DFT results

La4ZnAl3 in R-3m, No. 166 by DFT (r2SCAN) => unscreened plasma energy of free electrons 2.80 eV, least unscreened plasma energy over polarisations 2.67 eV, lowest plasmon 11.93 eV, plasmonic quality −ε1/ε2 at 633 nm 0.05, sunlight absorbed by an opaque piece 40 %, daylight through a 10 nm film 17 %
ScAg7 in Fm-3m, No. 225 by DFT (r2SCAN) => mean Bader charge (Sc) 1.57 e, mean Bader charge (Ag) -0.22 e
Fe(BC4N4)2·2H2O in I-42d, No. 122 by r2SCAN+rVV10 => site moments (Fe) 3.48 μB
Ba2Sn8Bi in P-1, No. 2 by DFT (r2SCAN) => states at the Fermi level 0.41 per eV per atom
η-carbide W6Fe6C by DFT (r2SCAN) => nearest neighbours (W–C) 2.15 Å, nearest neighbours (Fe–Fe) 2.37 Å
HfTi in Cmcm, No. 63 by DFT (r2SCAN) => permittivity at 633 nm (ε1) -3.2, permittivity at 633 nm (ε2) 29
YGeSe in P4/nmm by DFT (r2SCAN) => width of hyperbolic range 0.76 eV, mean interband ε2 from 800 to 2500 nm 11
Ba8PdIn2 in C2/m by DFT (r2SCAN) => energy of formation -0.3 eV/atom